Relaxed structures from a DFT study of the aqueous equilibrium [WO(OH)3(H2O)2] + C2H5NO2 ⇌ [WO(C2H4NO2)(OH)2(H2O)] + 2 H2O; ligand, in any protonation state: glycinate

They can include metastable forms and fragments. Learned potentials proposed many of the starting structures.

A dissolved species (2 C, 8 H, 1 N, 6 O and 1 W atoms, doublet), relaxed in B3LYP-D4 in a continuum of water:
18
pbc="F F F"
W -0.353 -1.639 0.756
N -0.326 1.76 -0.808
C 1.089 1.936 -0.405
C 1.774 0.626 -0.032
O 2.947 0.662 0.328
O 1.086 -0.466 -0.145
H -0.85 1.222 -0.063
H -0.781 2.671 -0.947
H 1.644 2.414 -1.223
H 1.118 2.601 0.469
O -1.216 0.108 1.163
O -0.178 -2.748 -0.856
O 0.49 -2.311 2.106
O -2.172 -2.363 0.902
H -0.409 1.237 -1.69
H -2.156 0.046 1.399
H 0.609 -2.554 -1.39
H -2.315 -3.203 0.437

A dissolved species (2 C, 8 H, 1 N, 6 O and 1 W atoms, doublet), relaxed in B3LYP-D4 in a continuum of water:
18
pbc="F F F"
W 0.802 -0.813 -0.735
N -0.06 0.935 0.627
C -1.428 1.301 0.226
C -2.076 0.17 -0.561
O -3.288 0.158 -0.783
O -1.263 -0.745 -0.995
H 0.564 1.742 0.557
H -0.042 0.648 1.608
H -2.063 1.558 1.085
H -1.397 2.176 -0.44
O 0.952 0.548 -2.115
O 2.549 -0.251 -0.062
O 1.028 -2.313 -1.573
O 0.455 -1.849 1.164
H 1.839 0.928 -2.233
H 2.841 -0.603 0.794
H 1.04 -1.688 1.925
H -0.453 -1.903 1.51

A dissolved species (2 C, 6 H, 1 N, 5 O and 1 W atoms, doublet), relaxed in B3LYP-D4 in a continuum of water:
15
pbc="F F F"
W 1.2 0.11 0.194
N -0.659 0.345 -0.983
C -1.614 -0.751 -0.711
C -1.346 -1.343 0.664
O -0.188 -1.009 1.197
O -2.138 -2.09 1.215
H -0.438 0.4 -1.984
H -1.075 1.252 -0.742
H -1.463 -1.554 -1.448
H -2.657 -0.412 -0.779
O 1.464 1.988 -0.22
O 2.226 -0.859 -0.784
O 2.029 0.323 1.944
H 2.609 1.09 2.085
H 2.05 2.511 0.353

A dissolved species (2 C, 8 H, 1 N, 6 O and 1 W atoms, doublet), relaxed in B3LYP-D4 in a continuum of water:
18
pbc="F F F"
W 0.065 -1.593 0.858
N -0.326 1.895 -0.497
C 0.349 1.476 -1.748
C 0.387 -0.037 -1.924
O 0.936 -0.497 -2.923
O -0.191 -0.757 -1.017
H -0.238 2.909 -0.357
H 0.106 1.394 0.328
H -0.163 1.93 -2.607
H 1.382 1.848 -1.723
O -1.766 -2.231 0.563
O 0.835 0.192 1.283
O 1.253 -2.802 0.528
O -0.327 -1.832 2.767
H -1.329 1.671 -0.511
H -2.203 -2.576 1.359
H 0.956 0.421 2.218
H 0.275 -1.411 3.401

A dissolved species with 12 outer waters (2 C, 32 H, 1 N, 18 O and 1 W atoms, doublet), relaxed in B3LYP-D4 in a continuum of water:
54
pbc="F F F"
W 0.331 -0.874 -1.137
N -0.574 0.394 0.662
C -1.884 0.977 0.337
C -2.377 0.495 -1.014
O -3.528 0.757 -1.402
O -1.549 -0.193 -1.72
H 0.085 1.139 0.903
H -0.644 -0.203 1.488
H -2.643 0.726 1.092
H -1.82 2.075 0.291
O 1.048 0.838 -1.732
O 1.929 -1.11 0.001
O 0.536 -1.921 -2.5
O -0.626 -2.379 0.063
H 1.978 1.062 -1.501
H 1.851 -1.785 0.706
H -0.169 -2.571 0.932
H -1.629 -2.327 0.224
O -4.475 -1.844 -1.895
H -4.283 -0.882 -1.915
H -5.44 -1.907 -1.825
O -3.183 -2.327 0.47
H -3.431 -1.579 1.036
H -3.682 -2.184 -0.375
O 0.964 3.09 1.318
H 0.218 3.308 1.895
H 0.66 3.283 0.391
O -0.439 -4.934 -1.232
H -0.821 -5.537 -0.577
H -0.49 -4.053 -0.809
O 2.855 4.02 -2.24
H 3.242 3.2 -1.858
H 3.341 4.746 -1.82
O 1.36 -0.406 3.63
H 0.546 0.094 3.799
H 1.868 0.145 2.987
O 2.721 0.99 1.624
H 2.079 1.731 1.524
H 2.416 0.289 1.001
O 0.284 3.42 -1.29
H 1.122 3.795 -1.642
H 0.385 2.458 -1.491
O 4.256 -1.018 -1.452
H 3.453 -1.167 -0.895
H 4.995 -1.371 -0.933
O 3.708 1.653 -1.065
H 3.576 1.62 -0.097
H 4.072 0.763 -1.288
O 0.945 -2.641 2.158
H 1.047 -1.872 2.781
H 1.158 -3.443 2.658
O -5.505 1.098 0.527
H -5.05 1.339 1.348
H -4.784 1.023 -0.138

A dissolved species with 12 outer waters (2 C, 32 H, 1 N, 18 O and 1 W atoms, doublet), relaxed in B3LYP-D4 in a continuum of water:
54
pbc="F F F"
W 0.596 0.805 -0.829
N -1.237 2.09 -0.037
C -2.332 2.09 -1.019
C -2.227 0.878 -1.929
O -3.172 0.543 -2.654
O -1.097 0.25 -1.907
H -0.917 3.044 0.143
H -1.582 1.718 0.853
H -3.323 2.102 -0.545
H -2.258 2.98 -1.662
O 0.805 2.29 -2.062
O 1.698 1.797 0.48
O 1.628 -0.452 -1.444
O -0.122 -0.448 0.777
H 1.352 3.046 -1.75
H 1.724 1.425 1.381
H 0.507 -0.469 1.557
H -1.075 -0.331 1.14
O 3.234 -1.695 0.65
H 2.768 -1.3 -0.115
H 2.847 -2.599 0.731
O 1.959 -4.16 0.831
H 1.128 -3.828 0.416
H 1.711 -4.386 1.741
O 4.911 3.954 -1.232
H 4.846 3.044 -0.848
H 5.506 4.436 -0.64
O 4.386 1.452 -0.254
H 3.446 1.554 0.021
H 4.848 1.155 0.544
O -2.478 -0.052 1.673
H -2.559 -0.408 2.589
H -3.156 -0.528 1.125
O -2.863 -3.165 -1.315
H -1.928 -3.118 -1.015
H -2.859 -2.788 -2.228
O 1.852 -0.307 2.514
H 2.461 -0.846 1.939
H 1.847 -0.732 3.384
O -4.266 -1.33 0.098
H -4.932 -1.812 0.61
H -3.768 -2.028 -0.406
O -2.983 -1.938 -3.795
H -3.002 -1.01 -3.452
H -2.163 -1.999 -4.308
O 2.196 4.299 -0.628
H 2.087 3.544 -0.011
H 3.153 4.287 -0.855
O -2.661 -1.04 4.244
H -2.381 -0.388 4.907
H -2.059 -1.79 4.375
O -0.188 -2.962 -0.468
H -0.174 -2.094 -0.005
H 0.262 -2.78 -1.308

A dissolved species with 12 outer waters (2 C, 32 H, 1 N, 18 O and 1 W atoms, doublet), relaxed in B3LYP-D4 in a continuum of water:
54
pbc="F F F"
W -0.024 -1.37 1.725
N 0.783 1.581 -0.141
C 2.076 1.792 0.534
C 2.528 0.65 1.437
O 3.661 0.73 1.929
O 1.741 -0.337 1.668
H 0.053 1.292 0.548
H 0.441 2.454 -0.606
H 2.852 1.971 -0.221
H 2.001 2.69 1.162
O -0.789 0.443 1.877
O 0.792 -2.449 0.27
O 0.021 -2.187 3.241
O -1.744 -1.892 0.906
H 0.843 0.838 -0.861
H -1.764 0.604 1.787
H 1.78 -2.542 0.295
H -1.699 -2.73 0.395
O 3.789 -0.623 -1.582
H 4.313 0.085 -1.141
H 2.865 -0.318 -1.607
O 3.508 -2.663 0.202
H 3.686 -1.95 -0.465
H 3.798 -3.485 -0.222
O -2.759 2.232 -0.921
H -3.523 2.4 -1.493
H -2.446 1.318 -1.157
O 0.315 2.274 3.591
H -0.08 1.621 2.963
H 0.236 3.126 3.138
O -3.396 1.211 1.628
H -3.276 1.667 0.767
H -3.882 0.383 1.403
O 0.786 -0.729 -1.89
H 0.796 -1.453 -1.216
H 1.002 -1.14 -2.74
O -4.592 -0.934 -1.861
H -3.623 -0.768 -1.906
H -4.729 -1.759 -2.351
O -4.428 -1.268 0.949
H -4.594 -1.196 -0.017
H -3.488 -1.56 1.002
O 5.455 1.105 -0.177
H 4.927 1.11 0.652
H 5.499 2.033 -0.452
O -1.939 -0.298 -1.406
H -1.026 -0.398 -1.755
H -1.917 -0.788 -0.552
O -1.054 -4.177 -0.645
H -1.231 -4.008 -1.582
H -0.234 -3.661 -0.44
O -0.534 3.799 -1.254
H -0.383 3.964 -2.197
H -1.395 3.312 -1.211

A dissolved species with 12 outer waters (2 C, 32 H, 1 N, 18 O and 1 W atoms, doublet), relaxed in B3LYP-D4 in a continuum of water:
54
pbc="F F F"
W 1.08 -1.319 0.762
N 0.066 1.879 -0.563
C 1.378 2.511 -0.341
C 2.485 1.554 0.077
O 3.629 2.017 0.183
O 2.213 0.321 0.306
H -0.199 1.303 0.265
H -0.679 2.603 -0.7
H 1.69 3.034 -1.254
H 1.274 3.26 0.458
O -0.141 0.021 1.545
O 1.554 -1.922 -1.06
O 1.998 -2.136 1.968
O -0.541 -2.436 0.524
H 0.064 1.233 -1.378
H -1.107 -0.159 1.614
H 2.385 -1.563 -1.475
H -0.408 -3.188 -0.096
O -2.361 -1.019 -1.009
H -1.748 -1.588 -0.48
H -3.002 -1.629 -1.406
O 3.71 -0.961 -2.371
H 4.358 -0.588 -1.728
H 3.272 -0.19 -2.794
O -4.021 -1.848 3.023
H -4.75 -2.321 2.594
H -3.241 -2.458 2.958
O -2.73 2.781 1.825
H -2.9 1.809 1.722
H -3.489 3.135 2.312
O -1.982 3.798 -0.594
H -2.359 3.484 0.266
H -2.682 3.653 -1.248
O 5.441 0.023 -0.426
H 6.247 0.44 -0.765
H 4.876 0.77 -0.116
O 0.269 -4.239 -1.511
H -0.301 -4.164 -2.291
H 0.848 -3.435 -1.537
O -1.726 -3.29 2.816
H -1.294 -3.006 1.969
H -1.797 -4.254 2.755
O -0.142 -0.251 -2.556
H 0.438 -0.915 -2.117
H -1.03 -0.448 -2.186
O -2.915 0.109 1.47
H -2.923 -0.232 0.549
H -3.394 -0.563 2.016
O -0.128 2.432 2.951
H 0.009 1.561 2.517
H -1.025 2.683 2.647
O 2.168 1.037 -3.589
H 2.284 1.921 -3.208
H 1.282 0.75 -3.291
